vdW-DF gives monoclinic Mo3PtTe4Se4 in Pm (remark: doubtful: it includes the strain energy of another functional's geometry) an energy of mixing from PtMo3Te8 and PtMo3Se8 in the Pmm2 structure of 4.669 meV/atom.